DFT results

- Ni8GeP2 (Immm): r2SCAN meta-GGA absorption cross section per unit volume of a small sphere in water from 400 to 700 nm 20 μm²/μm³, absorption cross section per unit volume of a small sphere in water from 700 to 1350 nm 4.4 μm²/μm³
- LaMgAu4Ga2 (R-3m): r2SCAN meta-GGA absorption cross section per unit volume of a small sphere in water from 400 to 700 nm 19 μm²/μm³, absorption cross section per unit volume of a small sphere in water from 700 to 1350 nm 3.1 μm²/μm³
- Ga2ZnCa2 (C2/m, monoclinic): r2SCAN meta-GGA absorption cross section per unit volume of a small sphere in water from 400 to 700 nm 21 μm²/μm³, absorption cross section per unit volume of a small sphere in water from 700 to 1350 nm 6.1 μm²/μm³
- Au2NiSb6 (P-31m, trigonal): r2SCAN+rVV10 absorption cross section per unit volume of a small sphere in water from 400 to 700 nm 11 μm²/μm³, absorption cross section per unit volume of a small sphere in water from 700 to 1350 nm 2.9 μm²/μm³
- AcC2 (I4/mmm, tetragonal): r2SCAN meta-GGA absorption cross section per unit volume of a small sphere in water from 400 to 700 nm 66 μm²/μm³, absorption cross section per unit volume of a small sphere in water from 700 to 1350 nm 5.0 μm²/μm³
- CoScC2 (P4/nmm, tetragonal): r2SCAN meta-GGA absorption cross section per unit volume of a small sphere in water from 400 to 700 nm 16 μm²/μm³, absorption cross section per unit volume of a small sphere in water from 700 to 1350 nm 4.6 μm²/μm³
- BaZr4Se8 (R-3m): r2SCAN+rVV10 absorption cross section per unit volume of a small sphere in water from 400 to 700 nm 14 μm²/μm³, absorption cross section per unit volume of a small sphere in water from 700 to 1350 nm 9.0 μm²/μm³
- Mg3BiN (C2/m): r2SCAN meta-GGA absorption cross section per unit volume of a small sphere in water from 400 to 700 nm 22 μm²/μm³, absorption cross section per unit volume of a small sphere in water from 700 to 1350 nm 4.8 μm²/μm³
- ZnPd2Ti2 (P4/mbm, tetragonal): r2SCAN meta-GGA absorption cross section per unit volume of a small sphere in water from 400 to 700 nm 17 μm²/μm³, absorption cross section per unit volume of a small sphere in water from 700 to 1350 nm 4.0 μm²/μm³
- Os8Y3B6 (Fmmm, orthorhombic): r2SCAN meta-GGA absorption cross section per unit volume of a small sphere in water from 400 to 700 nm 17 μm²/μm³, absorption cross section per unit volume of a small sphere in water from 700 to 1350 nm 4.8 μm²/μm³
- InZn3Ag4Ca2 (P-4m2, tetragonal): r2SCAN meta-GGA absorption cross section per unit volume of a small sphere in water from 400 to 700 nm 30 μm²/μm³, absorption cross section per unit volume of a small sphere in water from 700 to 1350 nm 2.4 μm²/μm³
- RhZr3Hf2 (Cmmm, orthorhombic): r2SCAN meta-GGA absorption cross section per unit volume of a small sphere in water from 400 to 700 nm 15 μm²/μm³, absorption cross section per unit volume of a small sphere in water from 700 to 1350 nm 4.4 μm²/μm³
- Ga3Pd2 (P-3m1, trigonal): r2SCAN meta-GGA absorption cross section per unit volume of a small sphere in water from 400 to 700 nm 14 μm²/μm³, absorption cross section per unit volume of a small sphere in water from 700 to 1350 nm 6.6 μm²/μm³
- Au4Cu3Ti (Pmma, orthorhombic): r2SCAN meta-GGA absorption cross section per unit volume of a small sphere in water from 400 to 700 nm 11 μm²/μm³, absorption cross section per unit volume of a small sphere in water from 700 to 1350 nm 4.7 μm²/μm³
- Rh3IrGa4 (P4/mmm): r2SCAN meta-GGA absorption cross section per unit volume of a small sphere in water from 400 to 700 nm 15 μm²/μm³, absorption cross section per unit volume of a small sphere in water from 700 to 1350 nm 7.4 μm²/μm³
- In2Au2Sc (Pmmn, orthorhombic): r2SCAN meta-GGA absorption cross section per unit volume of a small sphere in water from 400 to 700 nm 14 μm²/μm³, absorption cross section per unit volume of a small sphere in water from 700 to 1350 nm 4.6 μm²/μm³
- Sr2PdAs3 (Fmmm): r2SCAN+rVV10 absorption cross section per unit volume of a small sphere in water from 400 to 700 nm 12 μm²/μm³, absorption cross section per unit volume of a small sphere in water from 700 to 1350 nm 6.2 μm²/μm³
- CaPt5Si3 (Cmcm): r2SCAN meta-GGA absorption cross section per unit volume of a small sphere in water from 400 to 700 nm 18 μm²/μm³, absorption cross section per unit volume of a small sphere in water from 700 to 1350 nm 6.1 μm²/μm³
- TaCo2Te6 (C2/m, monoclinic): r2SCAN+rVV10 absorption cross section per unit volume of a small sphere in water from 400 to 700 nm 14 μm²/μm³, absorption cross section per unit volume of a small sphere in water from 700 to 1350 nm 3.8 μm²/μm³
- ZnIrRuV (F-43m, cubic): r2SCAN meta-GGA absorption cross section per unit volume of a small sphere in water from 400 to 700 nm 5.3 μm²/μm³, absorption cross section per unit volume of a small sphere in water from 700 to 1350 nm 1.3 μm²/μm³
- SnInAu2 (Pm, monoclinic): r2SCAN meta-GGA absorption cross section per unit volume of a small sphere in water from 400 to 700 nm 9.2 μm²/μm³, absorption cross section per unit volume of a small sphere in water from 700 to 1350 nm 1.8 μm²/μm³
- Sc4C2SbSe (P-6m2, hexagonal): r2SCAN meta-GGA absorption cross section per unit volume of a small sphere in water from 400 to 700 nm 18 μm²/μm³, absorption cross section per unit volume of a small sphere in water from 700 to 1350 nm 7.0 μm²/μm³
- Rh5PdTe8 (F-43m, cubic): r2SCAN meta-GGA absorption cross section per unit volume of a small sphere in water from 400 to 700 nm 15 μm²/μm³, absorption cross section per unit volume of a small sphere in water from 700 to 1350 nm 6.7 μm²/μm³
- Sn4Ni2Mg (R-3m, rhombohedral): r2SCAN meta-GGA absorption cross section per unit volume of a small sphere in water from 400 to 700 nm 14 μm²/μm³, absorption cross section per unit volume of a small sphere in water from 700 to 1350 nm 5.7 μm²/μm³
- AuIr2Y3 (P4/mmm, tetragonal): r2SCAN meta-GGA absorption cross section per unit volume of a small sphere in water from 400 to 700 nm 24 μm²/μm³, absorption cross section per unit volume of a small sphere in water from 700 to 1350 nm 5.2 μm²/μm³
- Bi2PbO6 (P42/mnm, tetragonal): r2SCAN meta-GGA absorption cross section per unit volume of a small sphere in water from 400 to 700 nm 9.9 μm²/μm³, absorption cross section per unit volume of a small sphere in water from 700 to 1350 nm 14 μm²/μm³
- Pt4NiY2Si3 (P-4m2, tetragonal): r2SCAN meta-GGA absorption cross section per unit volume of a small sphere in water from 400 to 700 nm 21 μm²/μm³, absorption cross section per unit volume of a small sphere in water from 700 to 1350 nm 6.6 μm²/μm³
- AlPtMg (Pnma, orthorhombic): r2SCAN meta-GGA absorption cross section per unit volume of a small sphere in water from 400 to 700 nm 24 μm²/μm³, absorption cross section per unit volume of a small sphere in water from 700 to 1350 nm 3.2 μm²/μm³
- SnPd6La2B (R-3m, rhombohedral): r2SCAN meta-GGA absorption cross section per unit volume of a small sphere in water from 400 to 700 nm 19 μm²/μm³, absorption cross section per unit volume of a small sphere in water from 700 to 1350 nm 7.1 μm²/μm³
- RhNi4Y2Ge3 (P-4m2, tetragonal): r2SCAN meta-GGA absorption cross section per unit volume of a small sphere in water from 400 to 700 nm 21 μm²/μm³, absorption cross section per unit volume of a small sphere in water from 700 to 1350 nm 6.0 μm²/μm³
- Ir8Ca3B6 (Fmmm, orthorhombic): r2SCAN meta-GGA absorption cross section per unit volume of a small sphere in water from 400 to 700 nm 14 μm²/μm³, absorption cross section per unit volume of a small sphere in water from 700 to 1350 nm 5.0 μm²/μm³
- Zr2PS (R3m, rhombohedral): r2SCAN meta-GGA absorption cross section per unit volume of a small sphere in water from 400 to 700 nm 25 μm²/μm³, absorption cross section per unit volume of a small sphere in water from 700 to 1350 nm 5.7 μm²/μm³